CdSn5Te2S4 (C2/m, no. 12) by SevenNet-l3i5 (machine-learned potential) (remark: doubtful: the cell and its end members may not have kept one structure) => energy relative to the composition-weighted average of CdSn5Te6 and CdSn5S6 in their C2/m forms 26.91 meV per atom